Calculated properties

HISS predicts that an O vacancy near the interface of HfO2 on GaAs(110) (0.0 Å into the GaAs from interface 1, the upper (110) face of GaAs against HfO2, at a site bonded to 1 Ga + 1 Hf) (remark: one site in one model; the same calculation in HSE06 missed its lab check) has an ε(+2/0) − E_VBM, GaAs of 0.11 eV and an ε(0/-2) − E_VBM, GaAs of 1.44 eV.